formula & symmetry & functional & result & experiment \\
\hline
FeMnCaO4 & P-6, No. 174 & r2SCAN+U & density 4.68 g/cm³; energy above competing phases 104 meV/atom & - \\
magnesium hydroxybromide & P3m1, No. 156 & r2SCAN+rVV10 & hole self-trapping energy 0.39 eV; depth of the self-trapped hole's level 1.18 eV & - \\
calcium cyanamide & R-3m, No. 166 & r²SCAN & formation energy -1.02 eV per atom & formation enthalpy = -85 kcal/mol, or -0.921 eV/atom (298 K) \\
W4Gd2O15 & P2_1/c, No. 14 & r2SCAN+rVV10 & formation energy -2.72 eV per atom & - \\
FePaGe & F-43m, No. 216 & r²SCAN & net magnetic moment 0.33 μB per atom & - \\
Ru4WSc3(310) surface & P4/mmm, No. 123 & r²SCAN & surface energy 2.53 J/m² & - \\
ScKSeS & R3m, No. 160 & HSE06+D3 & volume 23.2 Å³ per atom & - \\
Bi2Se3 & P63mc & vdW-DF3-opt2 & barrier to sliding 2.25 meV/Å²; barrier to sliding, at the harder gap if there are two 2.25 meV/Å² & - \\
ordered lithium ferrite (LiFe5O8) & - & a learned potential, on slabs that it relaxed and DFT didn't & mean surface energy of the equilibrium shape, from slabs that a learned potential relaxed and DFT didn't 1.57 J/m²; share of the equilibrium shape on its main form of face, from slabs that a learned potential relaxed and DFT didn't 41 %; flatness of the equilibrium shape, from slabs that a learned potential relaxed and DFT didn't 1; elongation of the equilibrium shape, from slabs that a learned potential relaxed and DFT didn't 1; sphericity of the equilibrium shape, from slabs that a learned potential relaxed and DFT didn't 0.96 & - \\
Pt2ZnAl2Si & I-42d & PBEsol & net magnetic moment 0.00 μB per atom & - \\
Pt11Ge6 & Imm2, No. 44 & r²SCAN & shear modulus 36 GPa; Young's modulus 103 GPa & - \\
α-gallium oxide & - & HSE06 & calculated least direct gap 4.87 eV; calculated band gap with spin-orbit coupling 4.62 eV & smallest direct gap = 5.3 eV (α (corundum)), band gap = 5.1 eV (α, corundum) \\
Ga4Pt3K(102) surface & P4/mmm, No. 123 & r²SCAN & work function 3.66 eV & - \\
PtBaSb(101) surface & I4_1md, No. 109 & r²SCAN & surface energy 0.70 J/m² & - \\
germanium dioxide(110) surface & Pbcn, No. 60 & r²SCAN & surface energy 1.27 J/m² & - \\
chalcopyrite-ordered GaInAs2 & - & HSE06 & calculated band gap 0.76 eV & Ga0.5In0.5As (alloy, F-43m): band gap = 0.81 eV \\